amorphous indium-zinc oxide (5:1 In:Zn), O atom (bonded to 3 In; 3.28 Å from the defect) at interstitial H (charge -1; as H on metal; nearest metals In at 1.9 Å, In at 2.0 Å, Zn at 2.7 Å, In at 3.2 Å and In at 3.4 Å); LAK on r2SCAN geometries (remark: such values missed their lab check; a learned potential made the glass; usually not the lowest form at this charge); quadrupole coupling C_Q of ¹⁷O: 5.06 MHz
amorphous InGaZnO4 with 6.9 OH per nm², band of the bend of OH bonded to Ga and In (the 3rd highest in wavenumber of 3 such; 2 modes per cell) at the reacting site before the step O-H* + AlMe3 → O-AlMe2* + CH4, 1.2 nm² cell; r2SCAN+rVV10 (remark: such values missed their lab check in r2SCAN+rVV10; one small patch, and a learned potential made the glass); harmonic wavenumber (intensity-weighted mean): 810 cm-1; harmonic wavenumber with D in place of H: 617 cm-1
single Pt adatom supported on a MoSe2 monolayer sheet; transition-state theory on PBEsol with r2SCAN+rVV10's prefactor (remark: the same calculation in r2SCAN+rVV10 missed its lab check on barriers); rate per path of hopping in the easiest direction (25 °C): 8.7 s⁻¹; rate per path of hopping in the easiest direction (100 °C): 2000 s⁻¹; rate per path of hopping in the easiest direction (250 °C): 980000 s⁻¹; rate per path of hopping in the easiest direction (400 °C): 3e+07 s⁻¹
hydrogenated amorphous carbon (a-C:H) with 36% H; r2SCAN on r2SCAN+rVV10 cells (remark: the glass is a bond-switching model); static dielectric constant: 3.82; electronic dielectric constant: 3.73
a-In–Ga–Zn–O with cation ratio In:Ga:Zn = 3:2:1, O atom (bonded to 2 In, 1 Ga and 1 Zn; 2.94 Å from the defect) at interstitial H (charge -1; as a hydroxyl; nearest metals Zn at 2.2 Å, Zn at 2.4 Å, Zn at 2.5 Å, In at 3.0 Å and In at 3.1 Å); r2SCAN (remark: such values missed their lab check; a learned potential made the glass; the structure isn't a minimum in HSE06; it may ionize in a larger cell; metals trap two of the electrons, and in HSE06 such forms are almost never as stable as charge +1); quadrupole coupling C_Q of ¹⁷O: -3.16 MHz; field-gradient asymmetry η: 0.37
clean monoclinic ZrO2(-111) surface, surface Zr atom (bonded to 6 O, and to N of the adsorbate; 0.8 Å below the adsorbate-free surface's top heavy atom) beside reacted Ta(NtBu)(NEt2)3 (split into C12H29N3Ta (on O and Zr) and C4H10N (on Zr)), adsorption density 0.56 nm⁻²; PBEsol ΔSCF on r2SCAN+rVV10 geometries (remark: its lab check passed, but had no case like this; its calibration, in a metal, may not carry over; other products may be lower; less sure for a transition metal in a compound); core-level Zr 3d5/2 binding energy (from the vacuum level of the adsorbate-free surface, calibrated to one measured line): 186.54 eV
cobalt metal (space group Fm-3m), pair of Ti atoms, each substituting for Co,, supercell of 108 sites, pair 2.70 Å apart on sites 2.48 Å apart with 4 host neighbours in common, moments aligned parallel; r2SCAN; magnetic moment of Ti: 0.70 μB
rutile TiO2 with 2 La for Ti and 1 O vacancy in 8 formula units, lowest arrangement found, (110) film clamped to the lattice of SnO2, space group P1, the ideal rutile cell's axes a ≤ b; LDA (remark: not checked against measurements; the rutile cell is probably only metastable; the rutile cell is partly reconstructed; for one orientation of the dopants; the film keeps a shear from its dopants' order); lattice constant a: 4.751 Å; lattice constant b: 4.940 Å; lattice constant c: 3.222 Å
gaseous TeHBr, name: bromohydridotellurium; binary-encounter-Bethe (BEB) theory on G0W0 levels//ωB97X-D3(BJ) (remark: not checked against measurements); electron-impact ionization rate coefficient (Maxwellian electrons, kT = 2 eV): 6.4e-16 m³/s; electron-impact ionization rate coefficient (Maxwellian electrons, kT = 3 eV): 4.2e-15 m³/s; electron-impact ionization rate coefficient (Maxwellian electrons, kT = 5 eV): 2.2e-14 m³/s; electron-impact ionization rate coefficient (Maxwellian electrons, kT = 10 eV): 9.4e-14 m³/s
bare amorphous Al2O3, surface O atom (bonded to H and 2 Al; donating an H bond to O; 0.2 Å below the adsorbate-free surface's top heavy atom) beside reacted MeOH (split into CH3O (on Al) and H (on O)), coverage 0.90 per nm²; r2SCAN ΔSCF on r2SCAN+rVV10 geometries (remark: one small patch, and a learned potential made the glass; other products may be lower); core-level O 1s binding energy (from the vacuum level of the adsorbate-free surface, calibrated to one measured line): 537.62 eV; core-level O 1s binding-energy shift (relative to the substrate's own line): 0.75 eV; initial-state part of the O 1s shift (relative to the substrate's own line): 0.21 eV; final-state (screening) part of the O 1s shift (relative to the substrate's own line): 0.54 eV
splitting of surface-bound MoI4 into adsorbed MoI3 and one iodine adatom on the silicon-terminated (112) face of tetragonal MoSi2 precovered with 19.4 molybdenum atoms per square nanometer, lateral cell area: 1.24 nm²; r2SCAN+rVV10//rev-vdW-DF2 (remark: the same calculation in rev-vdW-DF2 missed its lab check on clean surfaces' barriers; the surface itself rearranges; the layer rearranges into a lower form than its reference; an adsorbed state may be short-lived; it may split as it lands; the barrier may be too high, as the path starts above the reactants' lowest state; only an estimate, as no saddle converged; further bonds break past the saddle); activation barrier from the adsorbed reactant: 0.42 eV
gaseous SiOI2, name: diiodooxosilicon; binary-encounter-Bethe (BEB) theory on G0W0 levels//ωB97X-D3(BJ) (remark: not checked against measurements); total electron-impact ionization cross section at 100 eV: 13.5 Å²; total electron-impact ionization cross section at 200 eV: 10.2 Å²; total electron-impact ionization cross section at 500 eV: 5.75 Å²; total electron-impact ionization cross section at 1000 eV: 3.43 Å²